| compound | symmetry | case | theory | remark | result |
|---|---|---|---|---|---|
| Mo4Ni3 | P6/mmm | - | HSEsol+SOC | - | calculated band gap Eg 0.00 eV |
| Zr3N4 | R-3m | - | PET-OMat-S (machine-learned potential) | - | formation enthalpy -1.58 eV per atom |
| Sc6AlN7 | Immm | -0.8% biaxial strain in the (001) plane | PBEsol | - | elastic strain energy 2.179 meV atom⁻¹; mean in-plane stress σ∥ (positive = tensile) -4.088 GPa |
| Nb1 Se4 Y1 | C2/c, monoclinic | +2% biaxial strain in the (010) plane | r2SCAN | - | calculated band gap Eg 0.23 eV |
| Ca1 Mg2 Pd4 Y1 | P-6m2, hexagonal | - | LDA | doubtful: it includes the strain energy of another functional's geometry | formation enthalpy -0.72 eV per atom |
| NbTiZnIn | P4mm | - | r2SCAN | - | density of states within about 0.2 eV of the Fermi energy 0.580 states/eV per atom; mean magnitude of the group velocity on the Fermi surface 3.514 10⁵ m/s; direction-averaged Drude plasma frequency 3.944 eV; unscreened plasma energy in the basal plane 4.640 eV; bulk resistivity × MFP, directional mean 15.78 10⁻¹⁶ Ω m²; in-plane ρ0 × λ (⊥ c) 11.54 10⁻¹⁶ Ω m² |
| Mo2 W5 | R-3m, rhombohedral | - | EAM (force field) | - | V/N 15.9 Å3/atom |
| Pd5 Sn1 | R32, rhombohedral | - | PBEsol | - | V/N 15.3 Å3/atom |